[DFT-r2SCAN] W-site Si at the symmetric tilt grain boundary with (103) boundary plane and [010] tilt axis in C11b WSi2, substituting for W on the boundary plane, one antisite atom per 1.00 nm² (remark: not checked against measurements): bulk-to-segregation-site energy difference for the solute, substitutional in bulk WSi2 as reference (negative = exothermic segregation) = -0.43 eV